DFT results

Calculations on valence-band holes in AgCu₂PS₄ (Pmn2₁, #31) with r²SCAN with spin–orbit coupling yield a S at carrier concentration 1e+18 cm⁻³ and T = 300 K of 472 uV/K, a S at carrier concentration 1e+19 cm⁻³ and T = 300 K of 278 uV/K, a S at carrier concentration 1e+20 cm⁻³ and T = 300 K of 115 uV/K and a S at carrier concentration 1e+21 cm⁻³ and T = 300 K of 61 uV/K.
Calculations on valence-band holes in ordered ZnTe₀.₂Se₀.₈ (R3m, #160) with r²SCAN with spin–orbit coupling (remark: The undoped crystal's own electrons and holes change the coefficient by 10 μV/K or more up to 10¹⁸ per cm³ at 900 K, and the second set's often at heavier doping and lower temperature too. Those values hang on the gap, and on giving electrons and holes the same relaxation time. r2SCAN usually makes a gap too narrow. HSE06 gives these bands a gap of 1.17 eV) yield a S at carrier concentration 1e+18 cm⁻³ and T = 300 K of 395 uV/K, a S at carrier concentration 1e+19 cm⁻³ and T = 300 K of 198 uV/K and a S at carrier concentration 1e+20 cm⁻³ and T = 300 K of 39 uV/K.
Calculations on Ni5O8 (R-3m) (at 300 K) with r²SCAN+U yield a phonon frequency below which 50% of the heat is carried of 98 cm^-1 and a phonon frequency below which 90% of the heat is carried of 250 cm^-1.
Calculations on Sr₅CaTe₆ (C2/m, #12) with r²SCAN+rVV10 yield an average vibrational frequency of the strontium atoms of 108 cm^-1, an average vibrational frequency of the calcium atoms of 145 cm^-1 and an average vibrational frequency of the tellurium atoms of 90 cm^-1.
With DFT (r2SCAN), we obtain for NaPb2IO6 (Fm-3m) (remark: has imaginary modes) a maximum imaginary frequency in the phonon spectrum (given as negative) of -148 cm^-1 and an ω_max of 760 cm^-1.
Calculations on YGaTeO6 (P-31c) (at 600 K) with DFT (r2SCAN) yield a phonon frequency below which 50% of the heat is carried of 72 cm^-1 and a phonon frequency below which 90% of the heat is carried of 197 cm^-1.
Calculations on electron carriers in Cu₄CdZnSn₂S₈ (P4̄2m, #111) with HSE06 with spin–orbit coupling yield a S at carrier concentration 1e+18 cm⁻³ and T = 900 K of -419 uV/K, a S at carrier concentration 1e+19 cm⁻³ and T = 900 K of -231 uV/K and a S at carrier concentration 1e+20 cm⁻³ and T = 900 K of -101 uV/K.
Calculations on electron carriers in Sn₃SeS₂ (P3̄m1, #164) with r²SCAN with spin–orbit coupling (remark: The undoped crystal's own electrons and holes change the coefficient by 10 μV/K or more up to 10¹⁸ per cm³ at 300 K, up to 10¹⁹ at 600 K and up to 10²⁰ at 900 K, and the second set's often at heavier doping and lower temperature too. Those values hang on the gap, and on giving electrons and holes the same relaxation time. r2SCAN usually makes a gap too narrow. HSE06 gives these bands a gap of 0.17 eV) yield a S at carrier concentration 1e+18 cm⁻³ and T = 300 K of -191 uV/K, a S at carrier concentration 1e+19 cm⁻³ and T = 300 K of -265 uV/K, a S at carrier concentration 1e+20 cm⁻³ and T = 300 K of -97 uV/K and a S at carrier concentration 1e+21 cm⁻³ and T = 300 K of -26 uV/K.
With DFT (r2SCAN), we obtain for dimolybdenum carbide (Pnnm, #58) a high-energy cut-off of the phonon spectrum of 86 meV.
Calculations on Ti3P-type Ta₃Si with DFT-PBEsol yield a high-energy cut-off of the phonon spectrum of 53 meV.
With r²SCAN+U, we obtain for NiTi₄(PO₄)₆ (R3̄, #148) an average vibrational frequency of the nickel atoms of 179 cm^-1, an average vibrational frequency of the titanium atoms of 336 cm^-1, an average vibrational frequency of the phosphorus atoms of 644 cm^-1 and an average vibrational frequency of the oxygen atoms of 512 cm^-1.
With DFT (r2SCAN), we obtain for molybdenum trioxide (P1̄, #2) a static εr of 28. Measurements on MoO3 (Pnma) find a static permittivity of 18 (298 K, at 1-40 kHz).